With r2SCAN shifted to the HSE06 gap, we obtain for Na4CuPt3O8 (space group C2/m) an index of refraction at 589 nm along a principal axis tilted 28° from a of 2.07, a n (E ∥ b, λ = 589 nm) of 2.44 and a refractive index (589 nm, 55° from c) of 2.56.
With r2SCAN+rVV10 shifted to the HSE06 gap, we obtain for HfCu<sub>2</sub>Cs<sub>2</sub>Se<sub>4</sub> (space group C222) a refractive index n along [100] at λ = 589 nm of 2.50, a n (E ∥ b, λ = 589 nm) of 2.35 and a RI at 589 nm (along c) of 2.49.
Calculations on U<sub>2</sub>BaO<sub>7</sub> (space group I4<sub>1</sub>/amd) with r2SCAN shifted to the HSE06 gap + spin-orbit coupling yield a n(E ⊥ c) at 589 nm of 2.17 and a RI at 589 nm (along c) of 1.90.
Calculations on CuAu-ordered AlCuS<sub>2</sub> with r2SCAN shifted to the HSE06 gap yield a n(E ⊥ c) at 589 nm of 2.45 and a RI at 589 nm (along c) of 2.53. In experiments on AlCuS2 (chalcopyrite, I-42d), the refractive index is 2.4.
With r2SCAN+rVV10 shifted to the HSE06 gap, we obtain for OsO<sub>4</sub> (space group C2/c) a refractive index along a* (λ = 589 nm) of 2.19, a n (E ∥ b, λ = 589 nm) of 2.20 and a RI at 589 nm (along c) of 2.20.
With r2SCAN+U shifted to the HSE06 gap, we obtain for UKBr<sub>5</sub> (space group C2/c) a refractive index (589 nm, 10° from c) of 1.74, a n (E ∥ b, λ = 589 nm) of 1.80 and an index of refraction at 589 nm along a principal axis tilted 34° from a of 1.82.
With r2SCAN shifted to the HSE06 gap, we obtain for Ho3ScO6 (space group R-3) a n(E ⊥ c) at 589 nm of 1.95 and a RI at 589 nm (along c) of 1.94.
With r2SCAN+rVV10 shifted to the HSE06 gap, we obtain for HfNI (space group Pmmn) a refractive index n along [100] at λ = 589 nm of 2.72, a n (E ∥ b, λ = 589 nm) of 2.44 and a RI at 589 nm (along c) of 2.37.
Calculations on Ca<sub>8</sub>As<sub>5</sub>Cl (space group I-4) with r2SCAN+rVV10 shifted to the HSE06 gap yield a n(E ⊥ c) at 589 nm of 3.28 and a RI at 589 nm (along c) of 3.38.
With r2SCAN+U+rVV10 shifted to the HSE06 gap, we obtain for NiFr<sub>2</sub>O<sub>2</sub> (space group I4/mmm) a n(E ⊥ c) at 589 nm of 1.79 and a RI at 589 nm (along c) of 2.04.
Calculations on C<sub>13</sub>H<sub>14</sub>N<sub>2</sub>O (space group P-1) with r2SCAN+rVV10 shifted to the HSE06 gap yield a refractive index (589 nm, 38° from c) of 1.56, an index of refraction at 589 nm along a principal axis tilted 32° from a of 1.93 and a refractive index n at 30° from [010] (λ = 589 nm) of 2.73.
Calculations on Au2SiTe3 (space group Cc) with r2SCAN+rVV10 shifted to the HSE06 gap yield an index of refraction at 589 nm along a principal axis tilted 3° from a of 4.40, a n (E ∥ b, λ = 589 nm) of 4.75 and a 589 nm index of refraction with vibration direction nearly normal to (001) of 5.15.